Computed values

fluorite-type CoSi2 (space group Fm-3m), (111) surface, 18.6 Å film | PBE | mean distance to the nearest neighbour: 2.311 Å | distance between the film's outermost nuclei: 16.88 Å | shortest distance between two atoms: 2.292 Å
ScIn3, (111) film, about 13 Å thick, with Ga for the outermost In | PBEsol | mean distance to the nearest neighbour: 3.022 Å | height between the outermost atoms: 10.21 Å | distance from a replaced site to the nearest atom of the rest of the film: 3.047 Å